Simulation summary

| Formula | Symmetry | System | Method | Result |
|---|---|---|---|---|
| HZO | Pc | substitutional La on the Hf site paired with substitutional W on the Hf site, polar orthorhombic phase, Hf and Zr in alternate (001) planes, charge +1 | r2SCAN | Bader charge of one Zr atom 4.6 Å from the defect center 2.68 e; Bader charge of one O atom 5.2 Å from the defect center -1.33 e |
| bare (-111) surface of monoclinic ZrO₂ | - | surface Zr atom (bonded to 6 O, and to O of the adsorbate; 1.3 Å below the adsorbate-free surface's top heavy atom) beside intact adsorbed AlMe2(OiPr), coverage 0.75 per nm² | r²SCAN on r²SCAN+rVV10 geometries | net Bader charge of the zirconium atom in the ground state 2.66 e; atoms-in-molecules (AIM) charge on Zr with the core vacancy present and its charge counted 2.71 e |